Calculated properties

DFT-PBEsol gives RbLiSe [P6̄m2] a unit-cell parameter a of 4.385 Å, a unit-cell edge length c of 4.967 Å, a density of 3.441 g cm⁻³ and an avg. NN distance r_NN of 2.870 Å.